Simulation summary

| crystal | symmetry | case | theory | remark | result |
|---|---|---|---|---|---|
| AlTi₂N | P6₃/mmc, No. 194 | vanadium atom occupying an Al lattice site | RPBE on r2SCAN geometries | not checked against measurements | solution energy of V relative to bulk V and bulk Al 1.34 eV |
| IrSi | Pnma, No. 62 | Bi atom occupying a Si lattice site | PBEsol on r2SCAN geometries | not checked against measurements | solution energy of Bi relative to bulk Bi and bulk Si 2.91 eV |
| Al₃Nb | I4/mmm, No. 139 | Ta atom occupying a Nb lattice site, element-rich limits at μi = μi(pure element) or where a vacancy formation energy reaches zero, other compounds neglected | optB86b-vdW on r2SCAN geometries | not checked against measurements | Ta impurity formation energy in the Nb-rich limit, referenced to bulk Ta 0.41 eV; Ta impurity formation energy in the Al-rich limit, referenced to bulk Ta -1.27 eV |
| NiSi | Pnma | C trapped at a vacancy of Ni, C next to 4 Si and 1 Ni, including the vacancy's formation, C taken from diamond, removed Ni referred to the pure element | DFT (r2SCAN) | not checked against measurements | energy of solution ΔE_sol (ZPE not included) 3.35 eV |